Calculations on TiPtSi in F-43m with r²SCAN yield a formation energy from the elements of -1.06 eV/atom. Calculations on LiO4SiY in Cmcm with HSE yield a calculated band-gap energy of 5.67 eV. Calculations on CaCu3Mn2P3 in Amm2 with r²SCAN yield a net spin moment of 0.00 μ_B/atom. Calculations on RbCaFe4As4 in P4/mmm with r²SCAN yield a mass density of 5.23 g/cm3, an energy above the lowest-energy combination of other phases of 6 meV/atom, a cohesive energy of 3.76 eV/atom and a D(E_F) of 0.56 per eV per atom. Calculations on AsCl6Cs2In in Fm-3m with HSE yield a calculated band-gap energy of 0.55 eV. Calculations on Rb2AgInBr6 in I4/m with G0W0 with the Wannier-Mott model (from r2SCAN) (remark: with the Wannier-Mott model standing in for that equation) yield a calculated E_g^opt (G0W0+BSE) of 2.07 eV. With GGA-PBE, we obtain for AgSeS8 in C2 a formation energy from the elements of 0.02 eV/atom. With rev-vdW-DF2, we obtain for YTeI in Pmmn a net spin moment of 0.00 μ_B/atom. With r2SCAN+U, we obtain for CoNaO6SiV in C2 a mass density of 3.67 g/cm3 and an energy above the lowest-energy combination of other phases of 10 meV/atom. Calculations on Pb2Rb2Se3 in R3 with r2SCAN+rVV10 yield a net spin moment of 0.00 μ_B/atom. With r²SCAN, we obtain for KAl(CO3)2 in R-3 a shear modulus of 40 GPa and a Young's modulus of 100 GPa. Calculations on CoH3K in Pm-3m with r²SCAN yield an atomic volume of 9.6 Å³/atom. With r²SCAN, we obtain for Gd2IrRu3 in P6_3/mmc a formation energy from the elements of -0.41 eV/atom. Calculations on Fe8NiRh in P1 with r²SCAN yield a mass density of 8.40 g/cm3, an energy above the lowest-energy combination of other phases of 27 meV/atom, a cohesive energy of 4.81 eV/atom and a D(E_F) of 0.48 per eV per atom. With r²SCAN, we obtain for BiF5MnSr3 in P4/nmm a formation energy from the elements of -3.30 eV/atom. Calculations on Br3Tc in P6_3/mcm with r2SCAN+rVV10 yield a mass density of 5.06 g/cm3, an energy above the lowest-energy combination of other phases of 36 meV/atom and a cohesive energy of 3.27 eV/atom. Calculations on CeOsSi3 in I4mm with GGA-PBE yield a net spin moment of 0.00 μ_B/atom. With HSE, we obtain for CrLi10O14Si3 in P1 a calculated minimum vertical gap between the valence and conduction bands of 2.07 eV. With r2SCAN+U, we obtain for IrNiO6Ti in P312 an atomic volume of 10.2 Å³/atom. With r²SCAN, we obtain for Ga2Mn5NiO12 in P-1 a formation energy from the elements of -1.83 eV/atom. Calculations on AgLu2O6Ta in R3 with r2SCANh yield an atomic volume of 13.5 Å³/atom. With HSE, we obtain for TlY2Cl7 in Cmmm a net spin moment of 0.00 μ_B/atom. Calculations on CdBrCl in R3m with GGA-PBE yield a mass density of 3.93 g/cm3, an energy above the lowest-energy combination of other phases of 5 meV/atom and a cohesive energy of 2.19 eV/atom. Calculations on O4Rb3Ru in I-42m with r²SCAN yield a net spin moment of 0.00 μ_B/atom.